Q: What does r2SCAN+rVV10 give for the reaction O-H* + Cu(hfac)2 → O-Cu(hfac)* + Hhfac (first ligand exchange) on hydroxylated monoclinic HfO2(-111), with 2.3 terminal OH and 2.3 bridging OH per nm² (1.31 nm² cell)?
A: The new Cu-O bond length in the product is 1.83 Å.